DFT results

When Ga3Al19In2Sb24 (P31m) (middle pair) is calculated with PBEsol, the energy change ΔE on forming the pair from isolated defects is -0.026 eV.
When a (1 1 0)-oriented tetragonal Hf$_5$Co$_4$Pd surface (P4/mmm) (8.8 Å thick) is calculated with HSE06, the computed band gap is 0.0 eV.
When Cl at the Te position (site 1 of 2) in tetragonal La$_4$AsTe$_3$ (I4/mmm) (16.7% Cl-doped) is calculated with r2SCAN, the DOS within ~0.4 eV of E$_F$ is 0.611 states/eV per atom.
When a (1 0 0)-oriented orthorhombic MgPb$_2$S$_3$ surface (Immm) (7.9 Å thick) is calculated with MS1, the E$_{vac}$ − E$_{VBM}$ is 4.8 eV.
When a (0 0 1)-oriented orthorhombic Ti$_2$AlO$_5$ surface (Cmcm) (9.7 Å thick) is calculated with HSE06 (remark: doubtful: it includes the strain energy of another functional's geometry), the γ$_{surf}$ is 1.5 J m-2.
When tetragonal LaCoNiP$_2$ (I$\bar{4}$m2) is calculated with HSE06 (remark: doubtful: it includes the strain energy of another functional's geometry), the E$_{form}$ is -1.0 eV/atom.
When B at the C position (next to 3 Hf and 3 Zr) in rhombohedral ordered Hf$_{1.5}$Zr$_{0.5}$CN (R3m) (1-in-8 replacement) is calculated with HSE06, the substitution energy E$_{sub}$ is 0.9 eV.
We ran r2SCAN on monoclinic Cs$_2$SiS$_3$ (C2/m) and found that its computed widest DOS gap near the Fermi level E$_F$ is 3.414 eV and its computed energy of the lowest unoccupied state relative to the highest occupied state is 3.414 eV.